With transition-state theory on HSE06-D3(BJ)//r²SCAN+rVV10, we obtain for the reaction O-H* + HfCl4 → O-HfCl3* + HCl at a full inhibitor layer of pinacolborane (bound by HBpin + H* → BC6H12O2* + H2; 3.3 per nm²) on OH-terminated amorphous HfO₂ (6.7 OH nm⁻²) (surface cell area 1.19 nm², p = 10 Pa) (remark: not checked against measurements; from a constrained structure, not a true saddle; includes a rearrangement of the surface; one patch of a glass that a learned potential made; other bonds change too; the separated products may be too high; the true top may be higher; with estimated vibrations) a base-10 logarithm of the per-site net rate in s⁻¹ at 150 °C, assuming no competing reactions of -18.3, a base-10 logarithm of the per-site net rate in s⁻¹ at 250 °C, assuming no competing reactions of -15.1 and a base-10 logarithm of the per-site net rate in s⁻¹ at 350 °C, assuming no competing reactions of -12.8.